Computed values

Pb3Hg3S2Te4 (space group P4mm) was studied in PBEsol, where its volume per atom equals 28.5 Å3/atom.
HgCrO2 (space group R-3m) (spins parallel) was studied in PBEsol, where its density of electronic states g(E) within roughly 0.4 eV on either side of the Fermi level equals 0.496 states/eV per atom, its spin polarization around the Fermi energy equals 85.94 % and its maximum spin magnetic moment on a single atom equals 2.335 μB.
CdLi2Te2 (space group P21/m) (at 1.5 GPa) was studied in r²SCAN, where its a equals 4.457 Å, its lattice parameter b equals 4.451 Å, its lattice constant c equals 12.88 Å, its crystallographic density Dx equals 4.962 g/cm^3, its avg. NN distance rNN equals 2.789 Å and its shortest bond length from Te to its first coordination sphere equals 2.746 Å.
C8H18N2O4 (space group C2/m) was studied in SevenNet-0+D3(BJ) (machine-learned potential), where its E_form equals -0.52 eV atom⁻¹.
In2CuYb (space group Cmcm) was studied in r²SCAN (remark: doubtful), where its E_form equals -0.41 eV atom⁻¹.
Within PBEsol+DMFT, RuMg2Ca (space group Cmcm) is found to have a max. long-lived d moment (PM state) of 0.097 μB, a highest instantaneous on-site magnetic moment of the d electrons of 1.217 μB and an effective mass enhancement of 1.152.
Within MS0, C14H4S12 (space group P-1) is found to have a computed electronic band gap of 1.62 eV.
Within r²SCAN, Hf5Te4 (space group I4/m) is found to have an a of 10.71 Å, a lattice constant c of 3.795 Å, a crystallographic density Dx of 10.70 g/cm^3 and an avg. NN distance rNN of 2.926 Å.